Computed values

Calculations on LuAsO3 in R3m with hybrid DFT (HSE06) yield a calculated energy band gap of 5.59 eV.